Simulation summary

PBE+D3 predicts that the (110) surface of chalcopyrite CuInSe2 [I-42d] (8.2 Å film) has a theoretical band gap E_g of 0.68 eV. Experiment gives bulk CuInSe2 (I-42d) a band gap of 1.01 eV.